Calculations on InAuCa (Pnma, No. 62) with DFT-r2SCAN yield a density of 8.15 g/cm³, a formation energy ΔEcp relative to the most competing phases of -44 meV atom⁻¹, a cohesion energy of 3.40 eV per atom and a N(EF) of 0.38 per eV per atom.